First-principles data

## HoIrSn [P-62m]
DFT-r2SCAN results
bulk modulus: 133 GPa

## Mg6AsPN2 [Imm2, No. 44], Se_As center
the study of a defect (r²SCAN+rVV10, against HSE06's band edges) results
defect's formation energy in mid-gap, under the growth that favours it: -0.06 eV

## LuZrCo2Si2 [P21/m, No. 11]
DFT-r2SCAN results
net magnetic moment: 0.01 μB per atom

## Li2FeAlO4 [Pc, No. 7], V_O (q = 0) center, μ_O at the O-rich limit
r²SCAN+U results
formation energy: 4.93 eV

## SnF3 [C2/c, No. 15], start: r²SCAN
GW (G₀W₀@r²SCAN) results
computed band gap: 6.87 eV

## AgBSe2 [I-42d, No. 122]
r²SCAN+rVV10 results
volume: 18.8 Å³ per atom

## Zr5CTe3 [Pnma, No. 62]
DFT-PBEsol results
bulk modulus: 90 GPa

## Cd2TeSe [I-42d], elements: metals
DFT-HSE06 results
energy of the cheapest swap of two unlike atoms: 3.99 eV